Task: estimate the TASK result for a neutral Ti vacancy in MgLu2TiO6 (space group P21/c) (40-atom cell).
Answer: total spin moment m_s of the cell 4 Bohr magnetons and maximum site-projected spin moment 0.603 Bohr magnetons

Q: What does r2SCAN meta-GGA give for selenium-site antimony (next to 3 Mg and 1 Zn) in trigonal MgS₄Se₂Zn₅ (space group P3m1, No. 156) (1-in-6 replacement)?
A: The total spin moment m_s of the cell is 1 Bohr magnetons and the maximum site-projected spin moment is 0.290 Bohr magnetons.

Task: estimate the HISS result for Ce substituting for Gd in Gd2BiO2 (space group I4/mmm) (25% Ce).
Answer: total spin moment m_s of the cell 21.78 Bohr magnetons and maximum site-projected spin moment 6.859 Bohr magnetons

Q: What does r2SCAN meta-GGA give for neutral tin on the selenium site (site 4 of 4) in orthorhombic Pb₅Se₇Sn₂ (space group Immm, No. 71) (supercell size: 28 atoms) (remark: doubtful: the moment doesn't fit the electron count, so bands are partly filled on this k-mesh)?
A: The total spin moment m_s of the cell is 0.816 Bohr magnetons and the maximum site-projected spin moment is 0.193 Bohr magnetons.

Q: What does GGA-PBEsol give for a neutral tin-site vacancy in rhombohedral CdO₈Sn₂Zn₃ (space group R-3m, No. 166) (supercell size: 28 atoms)?
A: The total spin moment m_s of the cell is 4 Bohr magnetons and the maximum site-projected spin moment is 0.702 Bohr magnetons.

Task: estimate the TM result for neutral niobium on the bismuth site in tetragonal BiNbO₄ (bismuth niobate) (space group I4₁/a, No. 88) (supercell size: 24 atoms).
Answer: total spin moment m_s of the cell 1.999 Bohr magnetons and maximum site-projected spin moment 1.362 Bohr magnetons

Q: What does GGA-PBEsol give for sulfur-site arsenic (site 2 of 2) in monoclinic Ca₅S₆Sr (space group C2/m, No. 12) (1-in-24 replacement)?
A: The total spin moment m_s of the cell is 1 Bohr magnetons.

Q: What does optB86b-vdW give for neutral aluminum on the platinum site in cubic AlPtTa (space group F-43m, No. 216) (supercell size: 24 atoms)?
A: The total spin moment m_s of the cell is 1 Bohr magnetons and the maximum site-projected spin moment is 0.150 Bohr magnetons.

Q: What does rSCAN give for gallium-site germanium (site 1 of 2) in rhombohedral Br₆Ga₂Pb (space group R3, No. 146) (1-in-8 replacement)?
A: The total spin moment m_s of the cell is 1 Bohr magnetons and the maximum site-projected spin moment is 0.253 Bohr magnetons.

Q: What does r2SCAN meta-GGA give for sulfur-site antimony (site 1 of 2) in orthorhombic SrGa₂S₄ (strontium thiogallate) (space group Cccm, No. 66) (1-in-32 replacement)?
A: The total spin moment m_s of the cell is 1 Bohr magnetons and the maximum site-projected spin moment is 0.334 Bohr magnetons.

Task: estimate the HSE06 hybrid DFT result for nitrogen-site phosphorus in tetragonal Ca₂CoN₂Ni (space group P4₂/mnm, No. 136) (1-in-8 replacement) (remark: doubtful).
Answer: total spin moment m_s of the cell 4 Bohr magnetons and maximum site-projected spin moment 1.827 Bohr magnetons

Task: estimate the r2SCAN+D3(BJ) result for a neutral O vacancy (site 3 of 4) in CuI2O6 (space group P21/m) (36-atom cell).
Answer: total spin moment m_s of the cell 4 Bohr magnetons and maximum site-projected spin moment 0.708 Bohr magnetons

Q: What does GGA-PBEsol give for Al substituting for Zn (site 2 of 2) in MgCdZnSe3 (space group P3m1) (1 in 6) (remark: doubtful)?
A: The total spin moment m_s of the cell is 0.425 Bohr magnetons and the maximum site-projected spin moment is 0.026 Bohr magnetons.

Task: estimate the GGA-PBEsol result for aluminum-site molybdenum (12-fold site) in epsilon-Al₈Fe₅ (1-in-16 replacement) (remark: doubtful).
Answer: total spin moment m_s of the cell 14.7 Bohr magnetons

Task: estimate the r2SCAN meta-GGA result for oxygen-site carbon (3-fold site) in monoclinic GdTaO₄ (gadolinium tantalate) (space group P2/c, No. 13) (C doping level: 6.25%).
Answer: total spin moment m_s of the cell 30 Bohr magnetons and maximum site-projected spin moment 6.956 Bohr magnetons

Q: What does r2SCAN+D3(BJ)-ATM give for Ga substituting for Si in SiS2 (space group P21/c) (1 in 12)?
A: The total spin moment m_s of the cell is 1 Bohr magnetons and the maximum site-projected spin moment is 0.124 Bohr magnetons.

Q: What does GGA-PBEsol give for silicon-site rhenium in cubic Ni₂SiO₄ (nickel(II) orthosilicate) (space group Fd-3m, No. 227) (1-in-8 replacement) (remark: doubtful)?
A: The total spin moment m_s of the cell is 29 Bohr magnetons and the maximum site-projected spin moment is 1.564 Bohr magnetons.

Task: estimate the WC result for lithium-site cobalt (site 3 of 3) in β-lithium orthotantalate (1-in-12 replacement).
Answer: total spin moment m_s of the cell 2 Bohr magnetons and maximum site-projected spin moment 1.904 Bohr magnetons

Q: What does GGA-PBEsol give for a neutral bromine interstitial in tetragonal BrClSr (space group P4/nmm, No. 129) (supercell size: 24 atoms)?
A: The total spin moment m_s of the cell is 1 Bohr magnetons and the maximum site-projected spin moment is 0.345 Bohr magnetons.

Task: estimate the TASK result for a neutral Ca interstitial in Ca2H3Br (space group P-3m1) (54-atom cell).
Answer: total spin moment m_s of the cell 2 Bohr magnetons and maximum site-projected spin moment 0.357 Bohr magnetons

Q: What does vdW-DF-C09 give for Ta substituting for Nb in Ba2FeNbO6 (space group Fm-3m) (1 in 4) (remark: not the ground state)?
A: The total spin moment m_s of the cell is 20 Bohr magnetons and the maximum site-projected spin moment is 4.015 Bohr magnetons.

Task: estimate the HSE06 hybrid DFT result for a neutral chlorine-site vacancy in monoclinic Cl₂Mn₂S (space group C2/m, No. 12) (supercell size: 30 atoms) (remark: doubtful).
Answer: total spin moment m_s of the cell 0.000 Bohr magnetons and maximum site-projected spin moment 4.505 Bohr magnetons

Task: estimate the HSE06 hybrid DFT result for a neutral rubidium-site vacancy in cubic CdF₆MgRb₂ (space group Fm-3m, No. 225) (supercell size: 30 atoms).
Answer: total spin moment m_s of the cell 1 Bohr magnetons

Q: What does r2SCAN+rVV10 give for silver-site cadmium in hexagonal AgCuFe₂O₄ (space group P-6m2, No. 187) (1-in-4 replacement)?
A: The total spin moment m_s of the cell is 39 Bohr magnetons and the maximum site-projected spin moment is 4.035 Bohr magnetons.

Q: What does DFT-LDA give for a neutral zinc-site vacancy (site 1 of 2) in monoclinic Cd₃SSe₄Zn₂ (space group Cm, No. 8) (supercell size: 30 atoms) (remark: doubtful: the moment doesn't fit the electron count, so bands are partly filled on this k-mesh)?
A: The total spin moment m_s of the cell is 0.552 Bohr magnetons and the maximum site-projected spin moment is 0.070 Bohr magnetons.

Task: estimate the GGA-PBEsol result for calcium-site silver in pyrochlore calcium pyroniobate (1-in-8 replacement).
Answer: total spin moment m_s of the cell 1 Bohr magnetons and maximum site-projected spin moment 0.371 Bohr magnetons

Q: What does r2SCAN meta-GGA give for Te substituting for Ag (5-fold site) in Ag6GeSO8 (space group I41/amd) (1 in 12)?
A: The total spin moment m_s of the cell is 1 Bohr magnetons and the maximum site-projected spin moment is 0.181 Bohr magnetons.

Task: estimate the HSE06 hybrid DFT result for antimony-site silicon in rhombohedral AuNa₂Rb₃Sb₂ (space group R-3m, No. 166) (1-in-8 replacement).
Answer: total spin moment m_s of the cell 1 Bohr magnetons and maximum site-projected spin moment 0.166 Bohr magnetons

Task: estimate the mBJ result for Bi substituting for Hf in HfGeO4 (space group C2/c) (1 in 4).
Answer: total spin moment m_s of the cell 1 Bohr magnetons and maximum site-projected spin moment 0.180 Bohr magnetons

Task: estimate the TASK result for iron-site tin in Rh2O3(II)-type iron sesquioxide (1-in-16 replacement).
Answer: total spin moment m_s of the cell 74 Bohr magnetons and maximum site-projected spin moment 4.260 Bohr magnetons

Q: What does MVS give for neutral hafnium on the manganese site in rhombohedral HfIn₂MnO₆ (space group R3, No. 146) (supercell size: 40 atoms)?
A: The total spin moment m_s of the cell is 15 Bohr magnetons and the maximum site-projected spin moment is 4.530 Bohr magnetons.

Task: estimate the GGA-PBEsol result for Nb substituting for Mo in TiVMo2O10 (space group P4) (1 in 4).
Answer: total spin moment m_s of the cell 0.993 Bohr magnetons and maximum site-projected spin moment 0.375 Bohr magnetons